Computed values

| compound | system | method | remark | Cl 2p3/2 binding energy minus that of Cl bonded to Zr in gaseous ZrCl4 [eV] |
|---|---|---|---|---|
| amorphous Al2O3 surface at a coverage of 7.2 F atoms per nm² | Cl atom (bonded to Zr; one of 3 alike) of intact adsorbed ZrCl4, surface concentration Γ = 0.90 nm⁻² | PBEsol ΔSCF on r2SCAN+rVV10 geometries | not checked against measurements; one small patch, and a learned potential made the glass; the surface is metastable, as it has a lower form; a bond of the surface opens | -1.13 |